tetragonal K2CaTa2O7 (#139) by DFT (r2SCAN) (remark: without LO-TO splitting) -> ω_max(Γ) 812 cm⁻¹
cubic ZrCu2Zn (#225) by DFT-PBEsol (remark: without LO-TO splitting) -> ω_max(Γ) 224 cm⁻¹
Ti3Mo5 (Fmmm) by DFT-PBEsol (remark: without LO-TO splitting) -> ω_max(Γ) 307 cm⁻¹
tetragonal Ba4Cd (#87) by PET-OMat-S (machine-learned potential) (remark: without LO-TO splitting) -> ω_max(Γ) 80 cm⁻¹